Simulation summary

Crystal; Symmetry; System; Functional; Computed E_g (direct) [eV]; experiment
α-WO3; #130; -; HSE; 1.864; WO3 (P21/c): smallest direct gap = 3.5 eV (direct optical gap, photoelectrochemical)
YAlInN3; #156; (11-20) slab, 8.1 Å thick film; r²SCAN0; 2.852; -
Hf2ZrS6; #148; freestanding sheet, 2 layers thick; DFT-LDA; 1.464; -
PbSnO2; #99; -; HSE06@PBE; 2.497; -
GaAl2P2As; Imm2; (010) surface, 11.8 Å film; HSE06@PBE; 2.413; -
SnSiO4; #65; (010) slab, 9.7 Å thick film; GGA-PBEsol; 1.421; -
theta-Al2O3; -; (001) slab, 22.0 Å thick film; BLYP; 2.886; bulk Al2O3 (α (sapphire), R-3c): band gap = 8.8 eV
In2SeS; #8; -; HSE06@PBE; 1.205; -